Simulation summary

gas-phase dissociation Si(iPr)3⁺ → Si(iPr)2 + iPr⁺
functional: ωB97M-V//ωB97X-D3(BJ)
remark: not checked against measurements
dissociation energy at 0 K: 3.75 eV